First-principles data

Se1 Zn1, Ni interstitial (Niᵢ) by DFT-HSE06 → nearest-neighbor Ni-Se distance (charge state +2) 2.42 angstrom, nearest-neighbor Ni-Se distance (charge state +1) 2.36 angstrom
cadmoselite (CdSe), Ni interstitial (Niᵢ) by r2SCAN+rVV10 → nearest-neighbor Ni-Se distance (charge state +2) 2.40 angstrom, nearest-neighbor Ni-Se distance (charge state +1) 2.32 angstrom
2H-WSe₂, Ni atom occupying a W lattice site (Ni_W) by DD-RSH-CAM → nearest-neighbor Ni-Se distance (charge state -2) 2.43 angstrom, Ni displacement from the ideal lattice site, charge state -2 0.40 angstrom